Calculated properties

r2SCAN+rVV10 gives zinc blende Al0.75Sc0.25N with Mg on 2.08% of the cation sites and Si on 2.08% of the cation sites (stress-free, one quasi-random Al34Sc12SiMgN48 cell) an ECN(Si) of 4.0, an average bond length of Si of 1.787 Å, an ECN(N) of 3.8 and an average bond length of N of 1.931 Å.

DD-r2SCAN + one-dimensional multiphonon theory with HSE06 coupling predicts that Na at the Al position in AlN (net spin 1 μB at charge -1 and 0 μB at charge -2) (remark: from an extrapolated curve; other routes probably dominate; such values missed their lab check badly, and real capture can be far faster) has a direct NMP hole capture cross section, 300 K, charge state -2 of 6.6e-21 cm².